{"formula": "Ti5TaCo6", "sg": "Cmmm", "case": "(010) surface, 18.8 Å film", "xc": "PBEsol", "surface formation energy [J/m2]": 2.01}
{"formula": "HfPd4Al3", "sg": "R-3m", "case": "(11-20) surface plane, 11.0 Å film", "xc": "PET-OMAD-S (machine-learned potential)", "surface formation energy [J/m2]": 1.36}
{"formula": "Pt2CuIn4", "sg": "R-3m", "case": "(11-20) surface, 4.3 Å film", "xc": "MACE-MPA-0 (machine-learned potential)", "surface formation energy [J/m2]": 0.69}
{"formula": "ZnAlPS", "sg": "R3m", "case": "(11-20) surface plane, 17.2 Å film", "xc": "r2SCAN", "surface formation energy [J/m2]": 0.79}